First-principles data

Th at the Σ5 (210)[001] symmetric tilt grain boundary in fcc Ir (one solute atom per 0.83 nm²) was studied in DFT-r2SCAN (remark: this method missed its lab check), where its segregation energy from a substitutional site in bulk Ir (negative if bound) (most stable site) equals -3.05 eV.